At the r2SCAN level, an O atom (bonded to 3 In and 1 Zn; 3.09 Å from the defect) at an O vacancy (charge +2; the missing O was bonded to 3 In; nearest metals In at 2.5 Å, In at 2.5 Å, In at 2.5 Å, In at 3.3 Å and Zn at 3.4 Å) in a-InGaZnO (In:Ga:Zn = 2:1:2) (remark: such values missed their lab check; a learned potential made the glass; includes a lasting rearrangement of the glass) shows a C_Q (e²qQ/h) of ¹⁷O of 2.08 MHz and an asymmetry ηQ of the quadrupole coupling tensor of 0.62.